DFT-LDA run on LuYO4(010) in Cm, thickness t = 9.1 Å finished: ionization energy = 4.30 eV
r2SCAN meta-GGA run on Sc2Zr2O7(110) in C2/m, thickness t = 15.8 Å finished: ionization energy = 7.11 eV
HSE12 run on Zn2SiO4(101) in I-42m, thickness t = 8.1 Å finished: ionization energy = 8.48 eV
HSE12 run on LaYBC2(100) in I4mm, thickness t = 7.5 Å finished: ionization energy = 3.86 eV